Computed values

- Ti7NbC4 (space group R3m), +1.2% biaxial strain in the (10-10) plane: DFT-PBE DOS near EF (about ±0.4 eV) 0.571 states/eV per atom, energy relative to the unstrained structure 2.711 meV per atom, average in-plane stress (tensile positive) 3.001 GPa
- SnSi3 (space group P3m1), +4.5% shear strain between [11-20] and [0001]: DFT-PBEsol DOS near EF (about ±0.4 eV) 0.185 states/eV per atom, energy relative to the unstrained structure 4.877 meV per atom, tangential stress 1.480 GPa
- HfMoSi4 (space group Cmme): DFT-PBEsol (remark: doubtful) DOS near EF (about ±0.4 eV) 0.298 states/eV per atom
- TiCo4Ni3Si4 (space group Pm, #6): DFT-r2SCAN DOS near EF (about ±0.4 eV) 0.657 states/eV per atom
- hexagonal Mg2Ni, +2.4% biaxial strain in the (11-20) plane: DFT (LDA) DOS near EF (about ±0.4 eV) 0.535 states/eV per atom
- NbW2MoSe8 (space group P-6m2, #187), -3% biaxial strain in the (0001) plane: PW91 (remark: doubtful) DOS near EF (about ±0.4 eV) 0.242 states/eV per atom
- ordered MnSn0.5Si0.5 (space group P-6m2, #187): DFT (LDA) (remark: doubtful) DOS near EF (about ±0.4 eV) 0.833 states/eV per atom, spin polarization near the Fermi level 27.88 %
- ordered MnSe0.5Te0.5 (space group R3m, #160), no spin: LAK (remark: doubtful) DOS near EF (about ±0.4 eV) 1.226 states/eV per atom
- Fe13Mn3 (space group P4/mmm): DFT-PBEsol DOS near EF (about ±0.4 eV) 1.121 states/eV per atom, spin polarization near the Fermi level 42.28 %, largest local spin magnetic moment μ_spin 2.224 μB
- Pt2NiAg2Cu7 (space group Pmm2, #25), +2% biaxial strain in the (001) plane, other dimensions held: RPBE DOS near EF (about ±0.4 eV) 0.465 states/eV per atom
- CoNiCuAl3 (space group Cmcm, #63), at 6 GPa: DFT-r2SCAN DOS near EF (about ±0.4 eV) 0.450 states/eV per atom
- cobalt monoaluminide (CoAl) (space group P63/mmc, #194), no spin: DFT-PBE DOS near EF (about ±0.4 eV) 0.983 states/eV per atom
- TaMo2N3 (space group P-3m1), +1.5% biaxial strain in the (10-10) plane: DFT-PBE DOS near EF (about ±0.4 eV) 0.428 states/eV per atom
- LiSn2SbBr8 (space group P4mm): DFT (LDA) (remark: doubtful) DOS near EF (about ±0.4 eV) 0.179 states/eV per atom
- NbSeTe (space group P3m1, #156), -3.6% biaxial strain in the (0001) plane: PBE+D3(BJ) DOS near EF (about ±0.4 eV) 0.825 states/eV per atom, energy relative to the unstrained structure 31.23 meV per atom, average in-plane stress (tensile positive) -5.744 GPa
- fluorite-type dibismuth tetroxide: r2SCAN+rVV10 DOS near EF (about ±0.4 eV) 0.549 states/eV per atom
- ordered Ta0.5Nb0.5C (space group Cm, #8): r2SCAN+SOC DOS near EF (about ±0.4 eV) 0.315 states/eV per atom
- ordered W0.375Mo0.625N (space group P-3m1, #164), -2% biaxial strain in the (0001) plane: DFT-r2SCAN DOS near EF (about ±0.4 eV) 0.346 states/eV per atom, average in-plane stress (tensile positive) -16.89 GPa
- Zr4V4W3Re (space group C2/m, #12), +2% uniaxial strain along [100]: MS2 (remark: doubtful) DOS near EF (about ±0.4 eV) 0.943 states/eV per atom
- RbAgF3 (space group Pm-3m, #221), started as I4/mcm: WC DOS near EF (about ±0.4 eV) 0.253 states/eV per atom
- Ti2RuIrO8 (space group Cmm2, #35): revTPSS DOS near EF (about ±0.4 eV) 0.398 states/eV per atom, spin polarization near the Fermi level 1.67 %, largest local spin magnetic moment μ_spin 0.810 μB
- LaThW2B8 (space group Amm2, #38), -1.5% biaxial strain in the (001) plane: DFT-r2SCAN DOS near EF (about ±0.4 eV) 0.222 states/eV per atom, energy relative to the unstrained structure 8.330 meV per atom, average in-plane stress (tensile positive) -8.131 GPa
- Hf2ZrNbO8 (space group Amm2), +4.5% shear strain between [001] and [010]: LDA (VWN) (remark: doubtful) DOS near EF (about ±0.4 eV) 0.299 states/eV per atom
- TaNb2N3 (space group Cmcm, #63), Cmcm order with 56% unlike pairs: DFT (LDA) DOS near EF (about ±0.4 eV) 0.202 states/eV per atom
- MnFePtNi (space group Pmm2, #25), -0.5% biaxial strain in the (001) plane: DFT (LDA) DOS near EF (about ±0.4 eV) 1.076 states/eV per atom, largest local spin magnetic moment μ_spin 3.307 μB
- Os2B3C (space group Pmn21, #31), at 4 GPa: DFT-r2SCAN DOS near EF (about ±0.4 eV) 0.346 states/eV per atom
- Ti3W2Al11 (space group P4mm, #99): DFT-PBE (remark: doubtful: the average over energy may be far from the value at the Fermi level itself, and can even change the other way) DOS near EF (about ±0.4 eV) 0.416 states/eV per atom
- LiGaVS4 (space group Imma, #74), +3% biaxial strain in the (100) plane, other dimensions held: DFT-PBEsol DOS near EF (about ±0.4 eV) 0.469 states/eV per atom, spin polarization near the Fermi level 67.82 %, largest local spin magnetic moment μ_spin 1.008 μB, average in-plane stress (tensile positive) 4.061 GPa
- Ga3AlN3P (space group P3m1, #156), +1.5% shear strain between [11-20] and [1-100]: PBE+D3 DOS near EF (about ±0.4 eV) 0.059 states/eV per atom
- Ge7C (space group P3m1, #156), +3% shear strain between [0001] and [1-100]: DFT-PBEsol (remark: doubtful) DOS near EF (about ±0.4 eV) 0.126 states/eV per atom
- Y3Sc2InP6 (space group P3m1, #156): DFT-r2SCAN DOS near EF (about ±0.4 eV) 0.116 states/eV per atom, polycrystalline shear modulus in the Voigt-Reuss-Hill approximation 53.97 GPa, isotropic Young's modulus in the Voigt–Reuss–Hill (VRH) scheme 135.6 GPa, second-order elastic constant C11 169.6 GPa, second-order elastic constant C12 51.73 GPa, second-order elastic constant C13 57.74 GPa
- Mo3ReS8 (space group P-6m2, #187), -3.6% biaxial strain in the (0001) plane, other dimensions held: rev-vdW-DF2 DOS near EF (about ±0.4 eV) 0.216 states/eV per atom